- In in a void of the film (site 2, with 2 Ti and 7 Si as neighbours) at a contact of amorphous Ti0.50Si0.50 on Si, sample 10: r2SCAN (VASP, relaxed, spin orbit: False) segregation energy relative to the bulk -0.798 eV, change in n-type Schottky barrier height 0.0273 eV, change in volume relative to the undoped structure 13.0 Å3
- B-for-Ge substitution at site 4 in plane 1 of the a-Ti$_{0.62}$(Si,Ge)0.38-on-Si$_{0.5}$Ge$_{0.5}$ contact (coordination 5 Ti + 1 Ge + 1 Si, sample 4): PET-MAD (a learned potential, unrelaxed) segregation energy relative to the bulk -0.476 eV
- silicon contacted by amorphous Ti$_{0.50}$Si$_{0.50}$ (sample 3) with As in place of Si at site 1 of plane 5 (4 neighboring Si atoms): r2SCAN (VASP, relaxed) segregation energy relative to the bulk -0.00776 eV, change in n-type Schottky barrier height -0.380 eV, change in volume relative to the undoped structure 3.60 Å3
- Sb for Ge in plane 2 (site 4, with 4 Ge as neighbours) at a contact of amorphous Ti0.50(Si,Ge)0.50 on Si0.5Ge0.5, sample 15: r2SCAN (VASP, relaxed, spin orbit: False) segregation energy relative to the bulk -0.968 eV, change in n-type Schottky barrier height -0.576 eV, change in volume relative to the undoped structure 6.50 Å3
- Sn_Si on the film side of the a-Ti$_{0.62}$Si$_{0.38}$/Si contact (sample 2, site 9, coordinated by 8 Ti): r2SCAN (VASP, relaxed) segregation energy relative to the bulk 0.14 eV, change in n-type Schottky barrier height -0.000516 eV, change in volume relative to the undoped structure 7.00 Å3
- phosphorus dopant replacing germanium at site 4 of atomic plane 3 (coordinated by 3 Ge and 1 Si) at the interface between Si$_{0.5}$Ge$_{0.5}$ and amorphous Ti$_{0.50}$(Si,Ge)0.50, sample 4: HSE06 (our DFT code, unrelaxed) segregation energy relative to the bulk -0.4 eV, change in n-type Schottky barrier height -0.452 eV
- silicon contacted by amorphous Ti$_{0.50}$Si$_{0.50}$ (sample 23) with Se in place of Si at site 1 of plane 2 (4 neighboring Si atoms): r2SCAN (VASP, relaxed) segregation energy relative to the bulk -0.86 eV, change in n-type Schottky barrier height -0.364 eV, change in volume relative to the undoped structure 3.01 Å3
- Ga-doped a-Ti$_{0.50}$Si$_{0.50}$/Si contact sample 3 (dopant on Si site 4, layer 1, coordination: 4 Ti + 4 Si): r2SCAN (VASP, relaxed) segregation energy relative to the bulk -1.12 eV, change in n-type Schottky barrier height 0.0286 eV, change in volume relative to the undoped structure 2.14 Å3
- C in a void of the film (site 2, with no as neighbours) at a contact of amorphous Ti0.50Si0.50 on Si, sample 8: r2SCAN (VASP, relaxed) segregation energy relative to the bulk -0.0511 eV, change in n-type Schottky barrier height -0.0808 eV, change in volume relative to the undoped structure -1.22 Å3
- S_Ge at the a-Ti$_{0.50}$(Si,Ge)0.50/Si$_{0.5}$Ge$_{0.5}$ interface (wide sample 1, plane 2, site 8, neighbors: 1 Ti, 1 Ge, 2 Si): PET-MAD (a learned potential, unrelaxed) segregation energy relative to the bulk -1.12 eV
- Si$_{0.5}$Ge$_{0.5}$ contacted by an amorphous Ti$_{0.50}$(Si,Ge)0.50 film incorporating gallium on silicon site 3 (adjacent to 6 Ti, 1 Ge and 1 Si, sample 9): PET-MAD (a learned potential, unrelaxed) segregation energy relative to the bulk 0.11 eV
- Sb-doped a-Ni$_{0.50}$Si$_{0.50}$/Si contact sample 4 (dopant on Si site 4, layer 1, coordination: 2 Ni + 2 Si): r2SCAN (VASP, relaxed) segregation energy relative to the bulk -1.08 eV, change in n-type Schottky barrier height -0.232 eV, change in volume relative to the undoped structure 8.98 Å3
- P-on-Si defect in atomic layer 5 (site 8, next to 4 Si atoms) of the Si/amorphous Ti$_{0.50}$Si$_{0.50}$ junction, wide sample 1: HSE06 + SOC segregation energy relative to the bulk -0.3 eV, change in n-type Schottky barrier height -0.445 eV